Simulation summary

harmonic transition-state theory on r²SCAN+rVV10//rev-vdW-DF2 gives the reaction Mo(CH2CHCH2)Cp(CO)2* → Mo(cyclo[CCHCHCHCH])(CH2CHCH2)(CO)2* + H* on Mo(110) (remark: the same calculation in rev-vdW-DF2 missed its lab check on barriers; it probably has a faster way to split) a log10 of the rate constant of the forward reaction in s⁻¹ at 200 °C of 2.7, a log10 of the rate constant of the forward reaction in s⁻¹ at 300 °C of 4.4, a log10 of the rate constant of the forward reaction in s⁻¹ at 400 °C of 5.7, a log10 kb (s⁻¹ per site, unit coverages) at 300 °C of -3.9 and a log10 γ at 300 °C, γ = reaction probability per gas-surface collision of 0.0. harmonic transition-state theory on rev-vdW-DF2 predicts that decomposition of surface-bound Rh(CH3C(O)CHC(CH2)O) to adsorbed Rh and adsorbed CH3C(O)CHC(CH2)O on rhodium (211) (remark: this method missed its lab check on barriers; the barrier may be far too high, as the path may not begin at the reactant's lowest pose) has a log10 of the rate constant of the forward reaction in s⁻¹ at 200 °C of 2.0, a log10 of the rate constant of the forward reaction in s⁻¹ at 300 °C of 4.0, a log10 of the rate constant of the forward reaction in s⁻¹ at 400 °C of 5.3 and a log10 kb (s⁻¹ per site, unit coverages) at 300 °C of 7.0. harmonic transition-state theory on RPBE//rev-vdW-DF2 predicts that PF2* → PF* + F* on the Al-terminated RuAl(100) surface (remark: further bonds break past the saddle) has a log10 of the rate constant of the forward reaction in s⁻¹ at 200 °C of 10.2, a log10 of the rate constant of the forward reaction in s⁻¹ at 300 °C of 10.6, a log10 of the rate constant of the forward reaction in s⁻¹ at 400 °C of 10.9 and a log10 kb (s⁻¹ per site, unit coverages) at 300 °C of -5.0. harmonic transition-state theory on RPBE//rev-vdW-DF2 predicts that the reaction Ir(cod)(Cp)* + O* → Ir(cyclo[CCHCHCHCH])(cod)* + OH* on Ir(211) (cod: 1,5-cyclooctadiene) has a base-10 logarithm of the per-site forward rate constant in s⁻¹ at 200 °C and unit coverages of 3.5, a base-10 logarithm of the per-site forward rate constant in s⁻¹ at 300 °C and unit coverages of 5.1, a base-10 logarithm of the per-site forward rate constant in s⁻¹ at 400 °C and unit coverages of 6.3 and a log10 kb (s⁻¹ per site, unit coverages) at 300 °C of -15.5. harmonic transition-state theory on RPBE//rev-vdW-DF2 gives *SiFI3 → *SiI3 + *F on C54-TiSi2(111) (Si-terminated) (remark: the path may rise further; only an estimate, as no saddle converged; further bonds break past the saddle; the reactant is unbound in this method, so this means little) a log10 of the rate constant of the forward reaction in s⁻¹ at 200 °C of 8.5, a log10 of the rate constant of the forward reaction in s⁻¹ at 300 °C of 9.2 and a log10 of the rate constant of the forward reaction in s⁻¹ at 400 °C of 9.7. harmonic transition-state theory on optB88-vdW//rev-vdW-DF2 gives the reaction Ru(C2H5)Cp(CO)2* + O* → Ru(cyclo[CCHCHCHCH])(C2H5)(CO)2* + OH* on Ru(10-15) (remark: the same calculation in rev-vdW-DF2 missed its lab check on barriers) a base-10 logarithm of the per-site forward rate constant in s⁻¹ at 200 °C and unit coverages of -1.7, a base-10 logarithm of the per-site forward rate constant in s⁻¹ at 300 °C and unit coverages of 0.8, a base-10 logarithm of the per-site forward rate constant in s⁻¹ at 400 °C and unit coverages of 2.5 and a log10 kb (s⁻¹ per site, unit coverages) at 300 °C of -8.8. harmonic transition-state theory on optB88-vdW//rev-vdW-DF2 gives the reaction BC* → B* + C* on Ni/Si-terminated NiSi(111) (remark: the same calculation in rev-vdW-DF2 missed its lab check on barriers) a log10 of the rate constant of the forward reaction in s⁻¹ at 200 °C of -1.2, a log10 of the rate constant of the forward reaction in s⁻¹ at 300 °C of 1.4 and a log10 of the rate constant of the forward reaction in s⁻¹ at 400 °C of 3.1. harmonic transition-state theory on r²SCAN+rVV10//rev-vdW-DF2 gives SiH2Cl* → SiH2* + Cl* on the Si-terminated TaSi2(10-12) surface (remark: the same calculation in rev-vdW-DF2 missed its lab check on barriers) a log10 of the rate constant of the forward reaction in s⁻¹ at 200 °C of 8.9, a log10 of the rate constant of the forward reaction in s⁻¹ at 300 °C of 9.6, a log10 of the rate constant of the forward reaction in s⁻¹ at 400 °C of 10.1 and a log10 kb (s⁻¹ per site, unit coverages) at 300 °C of 5.3. harmonic transition-state theory on optB88-vdW//rev-vdW-DF2 gives the reaction MoOCl3* → MoOCl2* + Cl* on Mo/N-terminated β-Mo2N(001) (remark: the same calculation in rev-vdW-DF2 missed its lab check on barriers; it probably has a faster way to split) a log10 of the rate constant of the forward reaction in s⁻¹ at 200 °C of 9.0, a log10 of the rate constant of the forward reaction in s⁻¹ at 300 °C of 9.7, a log10 of the rate constant of the forward reaction in s⁻¹ at 400 °C of 10.2, a log10 kb (s⁻¹ per site, unit coverages) at 300 °C of 10.3 and a log10 γ at 300 °C, γ = reaction probability per gas-surface collision of 0.0. harmonic transition-state theory on r²SCAN+rVV10//rev-vdW-DF2 gives the reaction Al(N(CH3)2)Cl* → Al(N(CH3)2)* + Cl* on Al-terminated θ-CuAl2(001) (remark: the same calculation in rev-vdW-DF2 missed its lab check on barriers; the surface itself rearranges) a log10 of the rate constant of the forward reaction in s⁻¹ at 200 °C of 3.9, a log10 of the rate constant of the forward reaction in s⁻¹ at 300 °C of 5.4, a log10 of the rate constant of the forward reaction in s⁻¹ at 400 °C of 6.5 and a log10 kb (s⁻¹ per site, unit coverages) at 300 °C of 10.4. harmonic transition-state theory on optB88-vdW//rev-vdW-DF2 predicts that CH3CH2CH2* -> CH3CH2CH* + H* on δ-Ni2Si(100) with Ni termination, in the b < a < c setting (remark: the same calculation in rev-vdW-DF2 missed its lab check on barriers) has a log10 of the rate constant of the forward reaction in s⁻¹ at 200 °C of 7.5, a log10 of the rate constant of the forward reaction in s⁻¹ at 300 °C of 8.5, a log10 of the rate constant of the forward reaction in s⁻¹ at 400 °C of 9.2 and a log10 kb (s⁻¹ per site, unit coverages) at 300 °C of 10.2. harmonic transition-state theory on RPBE//rev-vdW-DF2 predicts that the surface reaction Al(CH3)Cl2_ads → Al(CH3)Cl_ads + Cl_ads on Al3Sc(111), Al/Sc termination has a log10 of the rate constant of the forward reaction in s⁻¹ at 200 °C of 11.4, a log10 of the rate constant of the forward reaction in s⁻¹ at 300 °C of 11.6, a log10 of the rate constant of the forward reaction in s⁻¹ at 400 °C of 11.7, a log10 kb (s⁻¹ per site, unit coverages) at 300 °C of 9.5 and a log10 γ at 300 °C, γ = reaction probability per gas-surface collision of 0.0.